DFT results

We ran r²SCAN ΔSCF on P on Si's site next to a vacancy of O in HfSiO4 (I41/amd) (charge -3, atom: Hf with 7 O at 2.15 to 2.44 Å and 1 P at 2.42 Å, 2.4 Å from the defect) (remark: such values missed their lab check, which had only other elements; the frozen core may make Hf's shifts 10 to 20% too large) and found that its Hf 4f core-level shift relative to the perfect crystal is -2.32 eV, its Hf 4f initial-state CLS vs. defect-free bulk is -1.62 eV and its core-hole screening component of the hafnium 4f XPS chemical shift vs. the defect-free crystal is -0.70 eV.